Calculated properties

AlNaZn4 in P-6m2, no. 187; DFT-PBEsol; resistivity at 300 K of a square wire 8 nm wide 19.1 μΩ cm
FeSi-type AlPt; DFT-PBEsol; resistivity at 300 K of a square wire 8 nm wide 75.5 μΩ cm
CsNi3HgS2 in R-3m; DFT-PBEsol; resistivity at 300 K of a square wire 8 nm wide 12.4 μΩ cm
AsHf in P6_3/mmc, no. 194; DFT-PBEsol; resistivity at 300 K of a square wire 8 nm wide 34.9 μΩ cm
CSTi2 MAX phase; DFT-PBEsol; resistivity at 300 K of a square wire 8 nm wide 42.0 μΩ cm
D022 TiAl3 in I4/mmm; DFT-PBEsol; resistivity at 300 K of a square wire 8 nm wide 27.4 μΩ cm
Hf2N4ScZr in P4/mmm, no. 123; DFT-PBEsol; resistivity at 300 K of a square wire 8 nm wide 17.1 μΩ cm
BaSrPt in R3m; DFT-PBEsol; resistivity at 300 K of a square wire 8 nm wide 73.5 μΩ cm